DFT results

Calculations on Ba$_6$Sn$_3$AlIn$_2$ (Cm) with r2SCAN yield a density of states within about 0.4 eV of the Fermi energy of 0.594 states/eV per atom and a formation energy referenced to the R3m phases of Ba$_2$SnAl and Ba$_2$SnIn of 0.363 meV per atom. Calculations on the $\mathrm{S_{Br}}$ defect (site 1 of 3) in KTl$_4$Br$_5$ (Immm) (site fraction 1/15) with HSE06 (remark: doubtful: it includes the strain energy of another functional's geometry) yield a ΔE$_{sub}$ of 2.89 eV. Calculations on AgCu$_9$ (Cmmm) with MS-B86bl (remark: doubtful: it includes the strain energy of another functional's geometry) yield an enthalpy of formation of 0.04 eV atom⁻¹. Calculations on a (010)-oriented surface of MnB$_4$ (Pnnm) (16.0 Å thick layer) with mBEEF yield a density of states within about 0.2 eV of the Fermi energy of 0.134 states/eV per atom and a highest spin magnetic moment among all atomic sites of 1.767 Bohr magnetons. With r2SCAN, we obtain for a neutral Al interstitial in In7AlSb8 (Amm2) (32-atom cell) a theoretical energy separation between the highest filled and lowest empty states of 0.000 eV. With r2SCAN, we obtain for a (001)-oriented surface of Hf$_2$Co$_4$Ga$_3$ (C2/m) (7.8 Å thick layer) (remark: doubtful: the cells may be in different spin or electronic states, so their differences needn't come from the stated change) a surface energy per unit area of 1.57 J/m^2. Calculations on the neutral $\mathrm{V_{I}}$ defect in Ag$_2$HgI$_4$ (I$\bar{4}$) (calculated in a cell of 35 atoms) with r2SCAN yield a mean outward relaxation of the nearest neighbours around the defect of 1.331 Å and a maximum displacement of a host atom from its unrelaxed position of 1.938 Å. With r2SCAN, we obtain for the (11-20) surface of Zn2Al3 (P-3m1) (9.8 Å film) a surface energy per unit area of 0.91 J/m^2. With HSE12, we obtain for PdAg$_5$ (Cmmm) a theoretical VBM–CBM gap of 0.00 eV. Calculations on a (110)-oriented surface of V$_2$Ir$_3$Al (P4/mmm) (5.9 Å thick layer) with PBEsol yield a surface energy per unit area of 3.02 J/m^2. With HSE06, we obtain for the neutral $\mathrm{C_{i}}$ defect in RhPt$_2$Cu$_8$ (C2/m) (calculated in a cell of 33 atoms) a density of states within about 0.4 eV of the Fermi energy of 0.282 states/eV per atom. Calculations on a (100)-oriented surface of FePd$_3$ (I4/mmm) (5.8 Å thick layer) with r2SCAN yield a density of states within about 0.2 eV of the Fermi energy of 0.582 states/eV per atom, an electron spin polarization in an energy window around E$_F$ of -42.58 % and a highest spin magnetic moment among all atomic sites of 3.650 Bohr magnetons. Calculations on CsF$_2$ (I4/mmm) with r2SCAN+SOC yield a density of states within about 0.4 eV of the Fermi energy of 0.549 states/eV per atom. With r2SCAN+D4, we obtain for a (11$\bar{2}$0)-oriented surface of MgCd$_2$Hg$_2$Te$_5$ (R3m) (4.6 Å thick layer) (remark: doubtful: it includes the strain energy of another functional's geometry) a surface energy per unit area of 0.27 J/m^2. With HSE06, we obtain for a neutral O vacancy (site 1 of 6) in In2CrMnO6 (P1) (30-atom cell) a theoretical largest spacing between adjacent energy levels near the Fermi level of 0.940 eV, a theoretical energy separation between the highest filled and lowest empty states of 0.940 eV, a total magnetization of the cell of 21 Bohr magnetons and a highest spin magnetic moment among all atomic sites of 4.048 Bohr magnetons. Calculations on SrLaIr$_2$Ga$_2$ (P$\bar{3}$m1) with HSE06 yield a theoretical VBM–CBM gap of 0.00 eV. Calculations on the neutral $\mathrm{V_{Ni}}$ defect (next to 4 Se and 2 Te) in a sheet of Ni$_2$TeSe$_3$ (calculated in a cell of 36 atoms) with PBEsol yield a workfunction of 4.86 eV. With PBEsol, we obtain for the neutral $\mathrm{V_{C}}$ defect (site 2 of 2) in Si$_2$CGe (Pmc2$_1$) (calculated in a cell of 32 atoms) a density of states within about 0.4 eV of the Fermi energy of 0.185 states/eV per atom. With vdW-DF3-opt1, we obtain for a (110)-oriented surface of MgPd$_2$Zn (P4/mmm) (4.2 Å thick layer) a workfunction of 4.42 eV. Calculations on the $\mathrm{Ge_{As}}$ defect in a sheet of AsP (6.25% Ge-doped) with SOGGA yield an ionization potential of 5.28 eV. Calculations on the (100) surface of GdF3 (Pnma) (9.8 Å film) with HSE06 yield an electron affinity (EA) of 1.50 eV. Calculations on BePbZn$_6$S$_8$ (Cm) with HSE06 yield a theoretical largest spacing between adjacent energy levels near the Fermi level of 1.536 eV and a theoretical energy separation between the highest filled and lowest empty states of 1.536 eV. With HSE06, we obtain for the (110) surface of Pt4Ni5 (C2/m) (6.7 Å film) a magnetization M of 0.81 Bohr magnetons per atom. With PET-OMAD-S (machine-learned potential), we obtain for Ta$_2$Nb$_3$V$_2$N$_7$ (P3m1) an enthalpy of formation of -1.33 eV atom⁻¹.